DFT results

Q: What does DD-RSH-CAM give for a bromine-for-oxygen substitution (Br(O)) in rhombohedral yttrium oxide fluoride (#166)?
A: The nearest-neighbour distance d_NN of Br (neighbour: Y), charge +1 is 2.61 Å, the bromine displacement from the lattice site in the +1 charge state is 0.45 Å, the nearest-neighbour distance d_NN of Br (neighbour: Y), charge 0 is 2.64 Å, the bromine displacement from the lattice site in the 0 charge state is 0.46 Å, the nearest-neighbour distance d_NN of Br (neighbour: Y), charge -1 is 2.64 Å and the bromine displacement from the lattice site in the -1 charge state is 0.48 Å.